First-principles data

| Crystal | Case | Theory | Remark | Result |
|---|---|---|---|---|
| the aqueous reaction NH2OH + Ti(OH)3(NHTi(OH)3) → Ti(OH)3(ONH2) + Ti(OH)3(NH2) | undissociated molecules at 1 mol/L in pure water, no explicit solvent | PBE0-D3(BJ)/SMD//B3LYP-D4 | checked against only a few measurements | free-energy change ΔG from reactants to products at 25 °C -100.5 kJ/mol |
| formation of Si(OH)(OSiH3)2(OP(O)(OH)2) and SiH3(OH) from H2O and Si(OSiH3)3(OP(O)(OH)2) in water | purely implicit solvation in pure water, undissociated molecules at 1 M | ωB97M-V/C-PCM//B3LYP-D4 | checked against only a few measurements | free-energy change ΔG from reactants to products at 25 °C 1.4 kJ/mol |
| aqueous reaction HF + H4F2O3Si3 (SMILES F[Si]1(F)O[SiH2]O[SiH2]O1) → SiF3(OSiH2OSiH2OH) | purely implicit solvation in pure water, undissociated molecules at 1 M | ωB97M-V/SMD//B3LYP-D4 | checked against only a few measurements; the continuum hydrates HF too weakly | free-energy change ΔG from reactants to products at 25 °C -10.3 kJ/mol; reaction energy (electronic, no ZPE or thermal corrections) -42.1 kJ/mol |
| aqueous-phase reaction between CH3C(O)OOH and Si(GeH3)4 forming CH3COOH and Si(GeH3)3(OGeH3) | purely implicit solvation in pure water, undissociated molecules at 1 M | ωB97M-V/SMD//B3LYP-D4 | checked against only a few measurements | free-energy change ΔG from reactants to products at 25 °C -402.5 kJ/mol; reaction energy (electronic, no ZPE or thermal corrections) -405.4 kJ/mol |
| formation of GaCl(OH)2(H2O) and Sn(OH)4 from HCl and Sn(OH)3(OGa(OH)2(H2O)) in an aqueous medium | purely implicit solvation in pure water, undissociated molecules at 1 M | r2SCAN-D4/SMD//B3LYP-D4 | checked against only a few measurements | free-energy change ΔG from reactants to products at 25 °C -63.1 kJ/mol |
| Si(OH)3(OSi(OH)3) → Si(OH)3(OP(O)(OH)2) step in water (H3PO4 consumed, Si(OH)4 produced) | purely implicit solvation in pure water, undissociated molecules at 1 M | DLPNO-CCSD(T)/CBS//B3LYP-D4 plus ωB97M-V/SMD solvation | checked against only a few measurements | free-energy change ΔG from reactants to products at 25 °C 7.5 kJ/mol |
| aqueous-phase reaction between SiF(NH2)2(NHSiH3) and H2O forming SiH3(NH2) and SiF(OH)(NH2)2 | purely implicit solvation in pure water, undissociated molecules at 1 M | ωB97M-V/C-PCM//B3LYP-D4 | checked against only a few measurements | free-energy change ΔG from reactants to products at 25 °C -43.9 kJ/mol |
| aqueous-phase reaction between NH2OH and SiH(OSiH3)3 forming Si(ONH2)(OSiH3)3 and H2 | purely implicit solvation in pure water, undissociated molecules at 1 M | r2SCAN-D4/SMD//B3LYP-D4 | checked against only a few measurements | free-energy change ΔG from reactants to products at 25 °C -80.2 kJ/mol |
| aqueous-phase reaction between H2O and Si(OH)3(GeH3) forming Si(OH)4 and GeH4 | purely implicit solvation in pure water, undissociated molecules at 1 M | r2SCAN-D4/SMD//B3LYP-D4 | checked against only a few measurements | free-energy change ΔG from reactants to products at 25 °C -108.9 kJ/mol |
| aqueous reaction H3PO4 + Si(OH)2(NHSiH3)(OP(O)(OH)2) → SiH3(NH2) + Si(OH)2(OP(O)(OH)2)2 | purely implicit solvation in pure water, undissociated molecules at 1 M | LC-ωPBE-D3(BJ)/SMD//B3LYP-D4 | checked against only a few measurements | free-energy change ΔG from reactants to products at 25 °C -42.9 kJ/mol |
| aqueous-phase reaction between CH3C(O)OOH and SiH(OH)(SiH3)2 forming CH3COOH and Si(OH)2(SiH3)2 | purely implicit solvation in pure water, undissociated molecules at 1 M | DLPNO-CCSD(T)/CBS//B3LYP-D4 plus ωB97M-V/SMD solvation | checked against only a few measurements | free-energy change ΔG from reactants to products at 25 °C -442.3 kJ/mol |
| aqueous-phase reaction between NH3 and SiF(OH)2(OSiH3) forming SiF(OH)2(NH2) and SiH3(OH) | purely implicit solvation in pure water, undissociated molecules at 1 M | ωB97M-V/SMD//B3LYP-D4 | checked against only a few measurements | free-energy change ΔG from reactants to products at 25 °C 43.8 kJ/mol; reaction energy (electronic, no ZPE or thermal corrections) 48.5 kJ/mol |
| formation of SiF(OH)3 and Si(OH)4 from H2O and Si(OH)3(OSiF(OH)2) in an aqueous medium | purely implicit solvation in pure water, undissociated molecules at 1 M | ωB97M-V/C-PCM//B3LYP-D4 | checked against only a few measurements | free-energy change ΔG from reactants to products at 25 °C 2.9 kJ/mol |
| the aqueous reaction H3PO4 + Si(OH)(SiH3)3 → H2O + Si(SiH3)3(OP(O)(OH)2) | undissociated molecules at 1 mol/L in pure water, no explicit solvent | ωB97M-V/C-PCM//B3LYP-D4 | checked against only a few measurements | free-energy change ΔG from reactants to products at 25 °C 2.3 kJ/mol |
| the aqueous reaction H2O + H14OSi9 (SMILES O[Si]12[SiH2][SiH]3[SiH2][SiH]([SiH2][SiH]1[SiH2]3)[SiH2]2) → H16O2Si9 (SMILES O[Si]1(O)[SiH2][SiH]2[SiH2][SiH]([SiH3])[SiH2][SiH]1[SiH2]2) | undissociated molecules at 1 mol/L in pure water, no explicit solvent | ωB97M-V/SMD//B3LYP-D4 | checked against only a few measurements | free-energy change ΔG from reactants to products at 25 °C -75.4 kJ/mol; reaction energy (electronic, no ZPE or thermal corrections) -97.1 kJ/mol |
| aqueous-phase reaction between Si(OH)2(CH3)(OSiH3) and HCl forming SiCl(OH)2(CH3) and SiH3(OH) | purely implicit solvation in pure water, undissociated molecules at 1 M | ωB97M-V/SMD//B3LYP-D4 | checked against only a few measurements | free-energy change ΔG from reactants to products at 25 °C 8.1 kJ/mol; reaction energy (electronic, no ZPE or thermal corrections) 9.4 kJ/mol |